Simulation summary

Compound & Space group & Case & Functional & Remark & Result \\
\hline
SiC (4H polytype, (0001) surface, one OH on every top Si) & - & etch step (*C)3Si(OH) + HF(g) + H2O(g) → (*C)2SiF(OH) + *CH + H2O(g) (HF breaking the Si-C back bond, with H2O as the proton's relay), 0.98 nm² cell & r2SCAN+rVV10 & not checked against measurements; a better way to the gas may need less; on the hexagonally stacked one of this polytype's two terraces & desorption energy E_des of the volatile product 0.47 eV \\
self-trapped holes (a peroxide at charge +2) in amorphous In-Ga-Zn oxide (In:Ga:Zn = 4:2:3) & - & on atoms within a few Å of an O site at the top of the valence band, originally bonded to Zn at 1.90 Å, In at 2.04 Å, In at 2.17 Å & HSE06 (relaxed in HSE06) & a learned potential made the glass; not checked against measurements, and a related check on crystals missed; one site in one model & charge-state transition level (2+/0) under the CBM 1.13 eV; charge-state transition level (2+/1+) under the CBM 0.74 eV; donor ionization energy (1+/0) 1.52 eV; charge-state transition level (2+/0) referenced to the VBM 1.01 eV; charge-state transition level (2+/1+) referenced to the VBM 1.40 eV; charge-state transition level (1+/0) referenced to the VBM 0.62 eV \\
the aqueous reaction H2O + GeF(GeH3)3 → GeH4 + GeF(OH)(GeH3)2 & - & undissociated molecules at 1 mol/L in pure water, no explicit solvent & ωB97M-V/SMD//B3LYP-D4 & checked against only a few measurements & Gibbs free energy of reaction at 25 °C -13.1 kJ/mol; electronic reaction energy 5.3 kJ/mol \\
dissociative ionization of gaseous BCl(NH2) by electron impact to give BCl + NH2⁺ + 2 e⁻ & - & - & r2SCAN-D4//ωB97X-D3(BJ) & not checked against measurements & 0 K thermochemical limit for the reaction 15.40 eV \\
diamond cubic Si & Fd-3m & B on Si's site next to Se on Si's site, charge +1, C3v symmetry, local vibrational mode: the only one, 2-fold degenerate & DFT-r2SCAN & - & harmonic vibrational wavenumber 663 1/cm; harmonic vibrational frequency (64-site supercell) 672 1/cm; harmonic wavenumber ν̃ after ¹¹B → ¹⁰B isotope substitution of the defect boron atom 689 1/cm \\
N on O's site in amorphous In-Ga-Zn oxide (In:Ga:Zn = 2:3:1) & - & mean over 3 sites with 1 In + 2 Ga + 1 Zn around the defect's anion, Fermi level at the conduction band minimum, against ½N2 and ½O2 & DFT-HSE06 & a learned potential made the glass; not checked against measurements, and a related check on crystals missed & defect formation energy, q = -1 3.59 eV \\
isolated neutral B–Se diatomic system & - & lowest electronic state found, head-on collision, by centre-of-mass energy & scalar-relativistic CCSD(T) & not checked against measurements & r_min at 1000 eV 0.3527 angstrom; r_min at 3000 eV 0.2111 angstrom \\
adsorbed cyclo-CH2CH2CH2CHCH on the (111) surface of nickel & - & - & rev-vdW-DF2 & this method missed its lab check on binding energies & harmonic Gibbs free energy of adsorption at 10 Pa and 200 °C 0.15 eV; harmonic Gibbs free energy of adsorption at 10 Pa and 300 °C 0.41 eV; harmonic Gibbs free energy of adsorption at 10 Pa and 400 °C 0.68 eV \\